Simulation summary

Calculations on a Se-for-O substitution in HfO2 [Pca21, orthorhombic] (Wyckoff 4a site, coordinated by 3 Hf and 1 O, mean neighbour distance 2.21 Å) with DD-RSH-CAM (remark: this charge state isn't settled) yield a minimum Se–Hf interatomic distance in charge state -4 of 2.46 Å and a magnitude of the Se displacement from its lattice site for defect charge -4 of 0.44 Å.